{"formula": "P diffusion along the coincident-site Cu(111)/TaN(0001) heterointerface (Ta-terminated, WC-type TaN)", "case": "4:3 supercell match, relative rotation 30°, with the strain (-0.6% and -0.6%) applied to TaN", "xc": "RPBE", "remark": "the same calculation in r2SCAN missed its lab check; an idealized interface", "Em(P_Cu–V_Cu) along [-101] [eV]": 0.63, "Em(P_Cu–V_Cu) along [1-21] [eV]": 0.63}